Calculated properties

I-adsorbed Rh(100) (θ = 0.9 I/nm², initially adsorbate-free surface) (in-plane supercell area: 1.15 nm2) was studied in r2SCAN+rVV10 (remark: its electronic state is in doubt; this method missed its lab check on level shifts), where its work function equals 4.93 eV and its change in work function from the unmodified surface equals -0.27 eV. A free-standing 0.65 nm thick (111) film of Al₂Sc (Fd3̄m) (atomic layers: 5, termination: Al on Sc (both surfaces), as-cut outer layer spacing: 1.64 Å) was studied in PBEsol on rescaled r2SCAN geometries (remark: this method missed its lab check on elements' work functions), where its work function equals 4.46 eV. Within rev-vdW-DF2//r2SCAN+rVV10, N-adsorbed Nb(110) (θ = 19.6 N/nm², initially adsorbate-free surface) (in-plane supercell area: 0.92 nm2) (remark: r2SCAN+rVV10 missed its lab check on level shifts) is found to have a work function of 4.89 eV and a change in work function from the unmodified surface of 0.17 eV. I-adsorbed Ru(0001) (θ = 11.9 I/nm², initially adsorbate-free surface) (in-plane supercell area: 0.76 nm2) was studied in rev-vdW-DF2//r2SCAN+rVV10 (remark: a rebuilt layer, which a real surface needn't reach; r2SCAN+rVV10 missed its lab check on level shifts), where its work function equals 5.78 eV and its change in work function from the unmodified surface equals 0.55 eV.